DFT results

barium magnesium tantalum nitride BaMgTaN₃ (space group Cmcm) / r²SCAN (remark: without LO-TO splitting) / maximum zone-center phonon frequency (no LO-TO splitting) 817 cm-1
SnSb2Se5 (space group P1) / r2SCAN+rVV10 (remark: without LO-TO splitting) / maximum zone-center phonon frequency (no LO-TO splitting) 247 cm-1